{"formula": "fluorite-type CoSi2", "case": "Ti_Co, 1 out of 8", "xc": "PBEsol", "average DOS within approximately ±0.4 eV of the Fermi level [states/eV per atom]": 0.307}
{"formula": "orthorhombic CoUGe(010) slab", "sg": "Pnma, No. 62", "case": "t_film = 6.5 Å", "xc": "BEEF-vdW", "remark": "doubtful", "E_vac − EF [eV]": 3.9}
{"formula": "RhTeBr", "sg": "P3m1", "xc": "r2SCAN", "calculated band gap [eV]": 1.0}
{"formula": "trigonal BiPtBaO6", "sg": "P312, No. 149", "case": "neutral V_O, 27-site supercell, all Δμ = 0 relative to the elemental phases", "xc": "PBEsol", "E_form [eV]": 1.3}